{"compound": "GaLiSiF₆", "space_group": "P312, No. 149", "method": "r2SCAN", "distance to the next valence band [eV]": 2.21}
{"compound": "C14H13BClF2N3O", "space_group": "P-1", "method": "r²SCAN+rVV10", "distance to the next valence band [eV]": 0.25}
{"compound": "SrAlF₅ (strontium aluminum fluoride)", "space_group": "C2/c, No. 15", "method": "r2SCAN", "distance to the next valence band [eV]": 0.00}
{"compound": "CdTlRbO₂", "space_group": "C2/m, No. 12", "method": "r²SCAN+rVV10", "distance to the next valence band [eV]": 0.53}
{"compound": "C₁₆H₁₉BrO₃S", "space_group": "P1̄, No. 2", "method": "r²SCAN+rVV10", "distance to the next valence band [eV]": 0.21}
{"compound": "Rh₂BaSi₉", "space_group": "C2/c, No. 15", "method": "r2SCAN", "distance to the next valence band [eV]": 0.04}
{"compound": "VAcLiN₃", "space_group": "Cmcm, No. 63", "method": "r2SCAN", "distance to the next valence band [eV]": 0.32}
{"compound": "Rb2KMg2F7", "space_group": "I4/mmm", "method": "r2SCAN", "distance to the next valence band [eV]": 0.00}
{"compound": "ThNaCsF₆", "space_group": "P3̄, No. 147", "method": "r2SCAN", "distance to the next valence band [eV]": 0.00}
{"compound": "ScKHBP₂O₉", "space_group": "P1̄, No. 2", "method": "r2SCAN", "distance to the next valence band [eV]": 0.05}
{"compound": "Y₃LaSe₆", "space_group": "P2₁/m, No. 11", "method": "r²SCAN+rVV10", "distance to the next valence band [eV]": 0.38}
{"compound": "C₈H₂₀Br₂N₂", "space_group": "P2₁/c, No. 14", "method": "r²SCAN+rVV10", "distance to the next valence band [eV]": 0.00}
{"compound": "Ti₃TeO₈", "space_group": "P1, No. 1", "method": "r2SCAN", "distance to the next valence band [eV]": 0.58}
{"compound": "Ho₃PrS₆", "space_group": "P2₁/m, No. 11", "method": "r2SCAN", "distance to the next valence band [eV]": 0.32}
{"compound": "Zn₅Rb₂As₄", "space_group": "Cmcm, No. 63", "method": "r2SCAN", "distance to the next valence band [eV]": 0.00}
{"compound": "CuFrO₂", "space_group": "Cmcm, No. 63", "method": "r2SCAN", "distance to the next valence band [eV]": 0.02}
{"compound": "AuBiF₆", "space_group": "P4₁2₁2, No. 92", "method": "r2SCAN", "distance to the next valence band [eV]": 0.00}
{"compound": "C13H15N2O5PS", "space_group": "P-1", "method": "r²SCAN+rVV10", "distance to the next valence band [eV]": 0.00}
{"compound": "Ba3SeO6", "space_group": "R-3", "method": "r2SCAN", "distance to the next valence band [eV]": 0.02}
{"compound": "YLa₂K₃O₆", "space_group": "C2/m, No. 12", "method": "r2SCAN", "distance to the next valence band [eV]": 0.07}
{"compound": "C₉H₁₄O₅", "space_group": "P2₁, No. 4", "method": "r²SCAN+rVV10", "distance to the next valence band [eV]": 0.00}
{"compound": "CsNCl", "space_group": "P21/c", "method": "r²SCAN+rVV10", "distance to the next valence band [eV]": 0.00}
{"compound": "Na₂K₄SbAs", "space_group": "P6̄m2, No. 187", "method": "r²SCAN+rVV10", "distance to the next valence band [eV]": 0.00}
{"compound": "Mo₂Tl₃LiO₈", "space_group": "P6₃mc, No. 186", "method": "r2SCAN", "distance to the next valence band [eV]": 0.00}